First-principles data

rhombohedral W$_2$MoRh (space group R$\bar{3}$m) by PBEsol -> formation energy 0.22 eV/atom
trigonal CdSb$_2$ (space group P$\bar{3}$m1) by r2SCAN -> formation energy 0.05 eV/atom
tetragonal KGaS$_2$ (space group I$\bar{4}$2d) by PBEsol -> formation energy -1.02 eV/atom
Gd3Ag3Si2Ge (space group P-62m) by r2SCAN -> formation energy -0.61 eV/atom
tetragonal MgPdPtGe$_2$ (space group I$\bar{4}$m2) by r2SCAN -> formation energy -0.39 eV/atom
triclinic B$_5$P$_2$AsSb$_2$ (space group P1), P1 order with 56% unlike pairs by LAK (remark: doubtful: it includes the strain energy of another functional's geometry) -> formation energy 0.02 eV/atom
cubic NbRhCu$_4$ (space group F$\bar{4}$3m) by HSE06 (remark: doubtful: it includes the strain energy of another functional's geometry) -> formation energy -0.11 eV/atom
tetragonal AgIn$_2$AsSe$_2$ (space group I$\bar{4}$m2) by HSE06 -> formation energy -0.49 eV/atom